Calculated properties

* F-43m CdTe host with aluminum incorporated at 6.25% of the cadmium lattice positions (9.0×10²⁰ cm⁻³), ordered neutral dopants, r2SCAN+rVV10 lattice parameters of the pristine host, spin-orbit coupling neglected: TASK on r²SCAN geometries (remark: not checked against measurements; the sampled k-points may miss some valleys) Fermi energy EF above the conduction-band minimum (CBM) 1.002 eV
* wurtzite CdSe (P63mc) with In on 2.78% of the Cd sites (4.9×10²⁰ cm⁻³), periodic array of neutral dopants, at the undoped r2SCAN+rVV10 lattice, no spin-orbit coupling: LAK on r²SCAN geometries (remark: not checked against measurements) Fermi energy EF above the conduction-band minimum (CBM) 0.965 eV
* Se-substituted InN (P63mc, N-site dopant fraction 1.39%, dopant density 4.5×10²⁰ cm⁻³), periodically repeated neutral dopants, lattice constants fixed at the undoped r2SCAN values, no SOC: TASK on r²SCAN geometries (remark: not checked against measurements) Fermi energy EF above the conduction-band minimum (CBM) 1.170 eV
* ZnSe (F-43m) at 6.25% I occupancy of the Se site (1.4×10²¹ I atoms per cm³), periodically repeated neutral dopants, lattice constants fixed at the undoped r2SCAN values, no SOC: TASK on r²SCAN geometries (remark: not checked against measurements; the sampled k-points may miss some valleys) Fermi energy EF above the conduction-band minimum (CBM) 1.196 eV
* R3m InGaZnO4 with 25% of the Zn atoms replaced by B (3.1×10²¹ cm⁻³), Ga/Zn layer-ordered crystal, periodic neutral dopants on Cs sites, pristine r2SCAN cell, no SOC: LAK on r²SCAN geometries (remark: not checked against measurements; the host is distorted throughout the cell; another form is close in energy, and other methods may prefer it) height of the Fermi level above the conduction band bottom in the undoped crystal with the same free-electron density and a uniform neutralising background 1.961 eV
* Ce-substituted ZnO (P63mc, Zn-site dopant fraction 2.08%, dopant density 8.8×10²⁰ cm⁻³), supercell with periodic neutral dopants, lattice constants from r2SCAN for the undoped host, m site, no spin-orbit: r²SCAN (remark: not checked against measurements; another form is close in energy, and other methods may prefer it; the relaxation didn't fully converge) height of the Fermi level above the conduction band bottom in the undoped crystal with the same free-electron density and a uniform neutralising background 1.064 eV
* Y-substituted ZnO (P63mc, Zn-site dopant fraction 1.39%, dopant density 5.9×10²⁰ cm⁻³), periodically repeated neutral dopants, lattice constants fixed at the undoped r2SCAN values, no SOC: LAK on r²SCAN geometries (remark: not checked against measurements) electron Fermi energy (EF − Ec) from the unperturbed host band structure at the same carrier concentration 0.835 eV, D(EF) for rigid bands of the pure host at matched electron density 1.4e+21 per eV per cm³
* Zn2SnO4 (P4122) with W on 6.25% of the Zn sites (1.5×10²¹ cm⁻³), periodic array of neutral dopants, site beside 6 O, at the undoped r2SCAN lattice, site symmetry 2, no spin-orbit coupling: TASK on r²SCAN geometries (remark: not checked against measurements) electron Fermi energy (EF − Ec) from the unperturbed host band structure at the same carrier concentration 1.286 eV, D(EF) for rigid bands of the pure host at matched electron density 2.3e+21 per eV per cm³
* γ-InSe (R3m) with Br on 3.12% of the Se sites (5.3×10²⁰ cm⁻³), bulk layered crystal, periodic array of neutral dopants, site beside 3 In (in its layer's upper half, along z), at the undoped r2SCAN+rVV10 lattice, site symmetry 3m, no spin-orbit coupling: HSE06 on r²SCAN+rVV10 geometries (remark: not checked against measurements; another form is close in energy, and other methods may prefer it; the sampled k-points may miss some valleys) height of the Fermi level above the conduction band bottom in the undoped crystal with the same free-electron density and a uniform neutralising background 0.820 eV
* F-43m BP host with sulfur incorporated at 1.56% of the phosphorus lattice positions (6.7×10²⁰ cm⁻³), periodically repeated neutral dopants, lattice constants fixed at the undoped r2SCAN values, no SOC: TASK on r²SCAN geometries (remark: not checked against measurements) Fermi energy EF above the conduction-band minimum (CBM) 0.194 eV
* GaAlAs2 (P-4m2) with S on 1.56% of the As sites (3.4×10²⁰ cm⁻³), ordered alloy, periodic array of neutral dopants, at the undoped r2SCAN lattice, no spin-orbit coupling: LAK on r²SCAN geometries (remark: not checked against measurements; the sampled k-points may miss some valleys) Fermi energy EF above the conduction-band minimum (CBM) 0.295 eV
* crystalline Si3Ge (P-4m2) with 3.8×10²⁰ cm⁻³ of Te impurities at 3.12% Ge-site occupancy, non-SOC calculation, ordered alloy host at its undoped r2SCAN lattice constants, periodic neutral impurity array: TASK on r²SCAN geometries (remark: not checked against measurements; the sampled k-points may miss some valleys) height of the Fermi level above the conduction band bottom in the undoped crystal with the same free-electron density and a uniform neutralising background 0.464 eV
* F-43m BAs host with silicon incorporated at 1.56% of the boron lattice positions (5.7×10²⁰ cm⁻³), periodically repeated neutral dopants, lattice constants fixed at the undoped r2SCAN values, no SOC: LAK on r²SCAN geometries (remark: not checked against measurements) electron Fermi energy (EF − Ec) from the unperturbed host band structure at the same carrier concentration 0.193 eV, D(EF) for rigid bands of the pure host at matched electron density 4.7e+21 per eV per cm³